Task: estimate the DFT-r2SCAN result for the bound Ar–vacancy pair, with the vacancy on the Al site, in Al3Sc (Pm-3m, No. 221) (argon with 4 Sc and 8 Al in its coordination shell).
Answer: shortest Ar-Sc distance 2.95 Å, shortest Ar-Al distance 3.03 Å and distance of Ar from the nearest ideal Al site (a vacated one) 0.00 Å